Computed values

Calculations on β-AlGaO<sub>3</sub> with TPSS yield an orientationally averaged effective hole mass (harmonic average) of 4.155 mₑ.
Calculations on a (11-20) slab of ilmenite-type potassium metaantimonate (5.5 Å thin film) with DFT-PBE yield a specific surface energy of 0.55 J m-2.
With SevenNet-l3i5 (machine-learned potential), we obtain for a substitutional vanadium atom in elemental ruthenium (Fm-3m) (1 out of 27) a substitution energy of -0.83 eV.
Calculations on a (11-20) slab of Pb<sub>3</sub>CdTe<sub>4</sub> (R-3m) (4.5 Å thin film) with DFT-PBE yield an electron affinity of 3.40 eV.